orthorhombic In3SbBi2 (space group Pmm2), neutral V(In) defect (site 3 of 4), 24-atom cell, from the pure elements by DFT (LDA) (remark: doubtful: it includes the strain energy of another functional's geometry) → formation energy 0.99 eV
trigonal PtPBr (space group P3m1), neutral Br(Pt) defect, 27-atom cell, from the pure elements by optB88-vdW (remark: doubtful: it includes the strain energy of another functional's geometry) → formation energy 1.20 eV
hexagonal TiMoS4 (space group P-6m2), neutral S(i) defect, 24-atom cell, from the pure elements by r2SCAN+D3(BJ) → formation energy 1.88 eV
alpha-rhombohedral B, neutral B(i) defect, 48-atom cell, from the pure elements by DFT-PBEsol → formation energy 4.36 eV
B1 AgBr, neutral V(Ag) defect, 32-atom cell, Ag-rich by DFT-PBE → formation energy 0.28 eV
orthorhombic ordered Hf0.5Ti0.5O2 (space group Pmc2_1), neutral V(Ti) defect, 24-atom cell, from the pure elements by SevenNet-0 (machine-learned potential) (remark: doubtful) → formation energy 15.20 eV
2H-WSe2, neutral V(Se) defect, 24-atom cell, Se-rich by DFT-PBE (remark: doubtful: it includes the strain energy of another functional's geometry) → formation energy 2.82 eV
WRuN2 (space group P3m1), neutral N interstitial, 32-atom cell, from the pure elements by PET-OMAD-S (machine-learned potential) → formation energy 5.06 eV
InGa2As3 (space group P3m1), neutral Ga vacancy (site 1 of 4), 36-atom cell, from the pure elements by MACE-MPA-0+D3(BJ) (machine-learned potential) → formation energy 2.78 eV
monoclinic Na2LiRh3O6 (space group C2/m), neutral Li(i) defect, 36-atom cell, from the pure elements by DFT-PBE → formation energy 0.86 eV
tetragonal MnNiAl2 (space group P4/mmm), neutral V(Al) defect, 32-atom cell, from the pure elements by MACE-MPA-0 (machine-learned potential) → formation energy 2.62 eV
GeSb2Te4, neutral Sb vacancy (site 2 of 2) in a sheet, 28-atom cell, from the pure elements by PET-OMat-S (machine-learned potential) → formation energy 0.95 eV
Sn2GeSi9 (space group P31m), neutral Ge interstitial, 36-atom cell, from the pure elements by PET-MAD-S 1.6 (machine-learned potential) → formation energy 2.93 eV
rhombohedral NaBiTi2O6 (space group R3), neutral V(Bi) defect, 40-atom cell, from the pure elements by r2SCAN+D3(BJ) (remark: doubtful: it includes the strain energy of another functional's geometry) → formation energy 5.94 eV
cubic NbGe3 (space group Pm-3n), neutral V(Nb) defect, 32-atom cell, Nb-rich by DFT-PBE → formation energy 0.62 eV
orthorhombic NbW3Se8 (space group Pmm2), neutral Nb(W) defect (site 1 of 3), 24-atom cell, from the pure elements by DFT (LDA) (remark: doubtful: it includes the strain energy of another functional's geometry) → formation energy -0.90 eV
orthorhombic ordered Ge0.25Si0.75O2 (space group Cmmm), neutral V(O) defect (site 1 of 3), 24-atom cell, from the pure elements by DFT-PBEsol → formation energy 5.28 eV
monoclinic ordered SnS1.25Te0.25Se0.5 (space group Cm), neutral V(S) defect (site 4 of 4), 24-atom cell, from the pure elements by DFT (LDA) (remark: doubtful: it includes the strain energy of another functional's geometry) → formation energy 1.57 eV
cubic MnZn (space group Pm-3m), neutral Zn(Mn) defect, 32-atom cell, Mn-rich by SevenNet-0 (machine-learned potential) → formation energy -0.12 eV
rhombohedral ordered In0.75Ga0.25Sb (space group R3m), neutral In(Sb) defect (site 4 of 4), 32-atom cell, from the pure elements by DFT-r2SCAN → formation energy 1.39 eV
Nb2Se3Te (space group P3m1), neutral Te-on-Se antisite (site 2 of 3), under +1% of biaxial strain in the (0001) plane, 24-atom cell, from the pure elements by PBE+D3(BJ) → formation energy 0.57 eV
fcc Ti, neutral N(i) defect, 27-atom cell, from the pure elements by MACE-MPA-0 (machine-learned potential) → formation energy -4.10 eV
Pb2HfTiO6 (space group I4mm), neutral H interstitial, 30-atom cell, from the pure elements by DFT-PBE → formation energy 1.35 eV
rhombohedral GeSb2SeTe3 (space group R3m), neutral Te(Sb) defect (site 2 of 2), 28-atom cell, from the pure elements by DFT-PBE → formation energy 0.09 eV